1. amorphous 4:1:1 indium-gallium-zinc oxide, Ga atom (bonded to 4 O; 3.94 Å from the defect) at an O vacancy (charge +2; the missing O was bonded to 3 In; nearest metals In at 2.3 Å, In at 2.4 Å, In at 2.8 Å, In at 3.6 Å and In at 3.6 Å): DFT-r2SCAN (remark: not checked against measurements; a learned potential made the glass; includes a lasting rearrangement of the glass; without the cell's charged background, about 0.2 eV higher per unit of positive charge; with the core hole its sign may differ) initial-state Ga 1s binding-energy shift (relative to its element's mean in the defect-free film) 0.14 eV, initial-state Ga 1s binding-energy shift (relative to the same atom without the defect) 0.01 eV